Simulation summary

Formula & Space group & System & Functional & Remark & Result \\
\hline
HfPtS4 & P2/m & -2.4% biaxial strain in the (100) plane & PBE+D3(BJ) & - & strain energy 11.31 meV/atom; avg. in-plane stress (+ = tension) -3.824 GPa \\
ordered Si$_{0.5}$Ge$_{0.5}$ & Pnma & uniaxially strained by +2% along [010] & DFT (PBE) & - & strain energy 3.862 meV/atom; longitudinal stress in uniaxial tension (+) or compression (−) 2.780 GPa \\
LuSi$_2$NbO$_8$ & I-4m2 & under biaxial strain of +2.4% in the (100) plane & MACE-MPA-0 (machine-learned potential) & - & strain energy 17.82 meV/atom; avg. in-plane stress (+ = tension) 10.13 GPa \\
Si$_3$Ge$_2$Sn & P3m1 & under biaxial strain of +2.4% in the (0001) plane & GFN1-xTB (tight binding) & - & strain energy 11.03 meV/atom; avg. in-plane stress (+ = tension) 2.875 GPa \\
Ge2As2Te5 & P-3m1 & -1.2% biaxial strain in the (0001) plane & rVV10 & - & strain energy 2.160 meV/atom; avg. in-plane stress (+ = tension) -1.018 GPa \\
ordered Sn$_{0.5}$Ge$_{0.5}$F$_4$ & C2/m & uniaxially strained by +1% along [010] & PBE+D3(BJ) & - & strain energy 0.955 meV/atom; longitudinal stress in uniaxial tension (+) or compression (−) 2.317 GPa \\
Pt2Mo-type VNi$_2$ & Immm & +4.5% uniaxial deformation along [100], cell otherwise fixed & PET-OMAD-S (machine-learned potential) & - & strain energy 20.27 meV/atom; longitudinal stress in uniaxial tension (+) or compression (−) 12.06 GPa \\
MgZn3Te4 & I-42m & +1.6% uniaxial strain along [110], other dimensions held & PET-MAD-S 1.6 (machine-learned potential) & - & strain energy 1.791 meV/atom; longitudinal stress in uniaxial tension (+) or compression (−) 1.176 GPa \\
CaHoPd$_2$ & Fm-3m & (001) biaxial strain, ε$_∥$ = +3%, ε$_⊥$ = 0 & PET-OMat-S (machine-learned potential) & not the ground state & strain energy 18.74 meV/atom; avg. in-plane stress (+ = tension) 4.369 GPa \\
trigonal tellurium & P3$_2$21 & uniaxially strained by -0.5% along [1-100] & PBE+D3(BJ) & - & strain energy 0.079 meV/atom; longitudinal stress in uniaxial tension (+) or compression (−) -0.151 GPa \\
FeCoNi & P3m1 & under biaxial strain of +1% in the (0001) plane & PET-OMat-S (machine-learned potential) & - & strain energy 2.520 meV/atom; avg. in-plane stress (+ = tension) 3.532 GPa \\
GaAl$_2$P$_2$As & Imm2 & [001]–[100] shear strain: +1.5% & CHGNet 0.3.0+D3(BJ) (machine-learned potential) & - & strain energy 0.320 meV/atom; shear component of the stress tensor 0.193 GPa \\
Au$_3$PdCu$_4$Sn$_4$ & Amm2 & uniaxially strained by -1.5% along [100] & DFT (PBEsol) & doubtful & strain energy 1.956 meV/atom \\
KLaIrO$_4$ & I4mm & under biaxial strain of -0.75% in the (110) plane & SevenNet-l3i5 (machine-learned potential) & - & strain energy 0.953 meV/atom; avg. in-plane stress (+ = tension) -1.450 GPa \\
ordered LaScSn$_{0.5}$Si$_{0.5}$ & I4mm & under biaxial strain of +0.5% in the (001) plane & MACE-MPA-0 (machine-learned potential) & - & strain energy 0.434 meV/atom; avg. in-plane stress (+ = tension) 0.506 GPa \\
ordered YTa$_{0.5}$Nb$_{0.5}$O$_4$ & C2 & uniaxially strained by -1.2% along [100] & DFT (PBEsol) & - & strain energy 1.161 meV/atom; longitudinal stress in uniaxial tension (+) or compression (−) -2.433 GPa \\
TaNb2C3 & Immm & -2.25% uniaxial strain along [001], other dimensions held & PET-OMat-S (machine-learned potential) & - & strain energy 9.326 meV/atom; longitudinal stress in uniaxial tension (+) or compression (−) -12.07 GPa \\
Pb$_2$P$_2$S$_7$ & C2 & +1% uniaxial deformation along [001], cell otherwise fixed & PET-OMat-S (machine-learned potential) & doubtful: it relaxed to a cell whose proportions differ from the given one's by over 8% & strain energy 0.406 meV/atom; longitudinal stress in uniaxial tension (+) or compression (−) 0.449 GPa \\
In$_6$SbAs$_2$P$_3$ & P31m & (0001) biaxial strain, ε$_∥$ = +2%, ε$_⊥$ = 0 & DFT (PBE) & - & strain energy 8.470 meV/atom; avg. in-plane stress (+ = tension) 2.229 GPa \\
ScInGa$_2$O$_6$ & R3 & under biaxial strain of +0.75% in the (0001) plane & MACE-MPA-0 (machine-learned potential) & - & strain energy 1.389 meV/atom; avg. in-plane stress (+ = tension) 2.624 GPa \\
ScAlO3 & R32 & +2% uniaxial strain along [0001], other dimensions held & rigid-ion Morse (force field) & - & strain energy 4.620 meV/atom; longitudinal stress in uniaxial tension (+) or compression (−) 7.273 GPa \\
Rb$_2$GeSe$_3$ & C2/m & uniaxially strained by -0.8% along [001] & CHGNet 0.3.0 (machine-learned potential) & - & strain energy 0.053 meV/atom; longitudinal stress in uniaxial tension (+) or compression (−) -0.057 GPa \\
InGa$_2$AsSb$_2$ & I-4m2 & uniaxially strained by +1% along [100] & DFT-LDA & - & strain energy 0.644 meV/atom; longitudinal stress in uniaxial tension (+) or compression (−) 0.767 GPa \\
Sr2VNbO6 & P4/mmm & -1.5% biaxial strain in the (001) plane & PET-OMat-S (machine-learned potential) & - & strain energy 6.268 meV/atom; avg. in-plane stress (+ = tension) -5.208 GPa \\